First-principles data

β-zirconium monosilicide
functional: HSE06
D(E) averaged from about 0.2 eV below to about 0.2 eV above E_F: 0.224 states/eV per atom
average Fermi velocity: 5.968 10⁵ m/s

CaZn2GaAl (Imm2), on the lattice of LaZn2GaAl
functional: LDA
D(E) averaged from about 0.2 eV below to about 0.2 eV above E_F: 0.310 states/eV per atom

HfTiSe4 (P2/m), at 1 GPa
functional: optB88-vdW
D(E) averaged from about 0.2 eV below to about 0.2 eV above E_F: 0.222 states/eV per atom

Nb2Al (I4/mmm)
functional: r²SCAN
D(E) averaged from about 0.2 eV below to about 0.2 eV above E_F: 1.018 states/eV per atom
average Fermi velocity: 2.825 10⁵ m/s